Simulation summary

At the r2SCAN+rVV10 level, ordered MoTe₀.₅Se₁.₅ (P3m1) shows a modulus of elasticity in shear of 34 GPa and a Young's modulus (Y) of 82 GPa. At the r²SCAN level, BaO₂Rb₂ (Pbcn) shows a modulus of elasticity in shear of 10 GPa and a Young's modulus (Y) of 27 GPa. At the r2SCAN+rVV10 level, CuInMnSe₃ (Cm) shows a modulus of elasticity in shear of 19 GPa and a Young's modulus (Y) of 52 GPa. According to r²SCAN, Sc2SeS2 (C2/m) has a modulus of elasticity in shear of 39 GPa and a Young's modulus (Y) of 97 GPa.